{"compound": "MgRhZn2", "space_group": "Fm-3m", "method": "DFT-r2SCAN", "net spin moment [Bohr magnetons per atom]": 0.0}
{"compound": "HfTe2", "space_group": "Fd-3m", "method": "DFT-r2SCAN", "net spin moment [Bohr magnetons per atom]": 0.0}
{"compound": "BaO9TeW2", "space_group": "Pnma", "method": "HSEsol", "net spin moment [Bohr magnetons per atom]": 0.0}
{"compound": "S2TeY2", "space_group": "Immm", "method": "r²SCAN+rVV10", "net spin moment [Bohr magnetons per atom]": 0.0}
{"compound": "CaLa2NSn", "space_group": "P4/mmm", "method": "r²SCAN+rVV10", "net spin moment [Bohr magnetons per atom]": 0.0}
{"compound": "IrO7Sc3", "space_group": "C222_1", "method": "DFT-r2SCAN", "net spin moment [Bohr magnetons per atom]": 0.0}
{"compound": "BaCuSi", "space_group": "P63/mmc", "method": "DFT-r2SCAN", "net spin moment [Bohr magnetons per atom]": 0.0}
{"compound": "YPt2Al2", "space_group": "I4/mmm", "method": "DFT-r2SCAN", "net spin moment [Bohr magnetons per atom]": 0.0}
{"compound": "AgHg2InS4", "space_group": "Cm", "method": "HSE06+D3", "net spin moment [Bohr magnetons per atom]": 0.0}
{"compound": "Be15PbS8Te8", "space_group": "C2", "method": "r²SCANh", "net spin moment [Bohr magnetons per atom]": 0.0}
{"compound": "Se8TaZr3", "space_group": "R-3m", "method": "r²SCAN+D4", "net spin moment [Bohr magnetons per atom]": 0.0}
{"compound": "high-pressure orthorhombic FeP4", "method": "r²SCAN+rVV10", "net spin moment [Bohr magnetons per atom]": 0.0}
{"compound": "Er2Hf2O7", "space_group": "Fd-3m", "method": "DFT-r2SCAN", "remark": "4f moments left out", "net spin moment [Bohr magnetons per atom]": 0.0}
{"compound": "Al2S4Sr", "space_group": "Cccm", "method": "DFT-r2SCAN", "net spin moment [Bohr magnetons per atom]": 0.0}
{"compound": "Ta2Te", "space_group": "P4/nmm", "method": "DFT-r2SCAN", "net spin moment [Bohr magnetons per atom]": 0.0}
{"compound": "FeMnNb4O12", "space_group": "P2_12_12", "method": "r²SCAN+U", "net spin moment [Bohr magnetons per atom]": 0.0}